Simulation summary

Calculations on Ti9ZnIn2 in P4/mmm with r2SCAN yield an atomic volume of 18.0 Å³/atom.
Calculations on WPt12Al3 in P4/mmm with r2SCAN yield an atomic volume of 14.9 Å³/atom.
With r2SCAN+rVV10, we obtain for trigonal BaLa2Se3 in P-3m1 an atomic volume of 30.3 Å³/atom.
Calculations on monoclinic K2TcBr2F4 in C2/m with r2SCAN yield an atomic volume of 21.4 Å³/atom.